Computed values

a-InGaZnO₄ (cooling rate 270 K/ps), Ga atom (bonded to 4 O at 1.79 to 1.89 Å), defect-free, quenched sample 7 | r2SCAN (remark: such values missed their lab check; a learned potential made the glass) | quadrupole coupling C_Q of ⁷¹Ga -20.1 MHz | field-gradient asymmetry η 0.44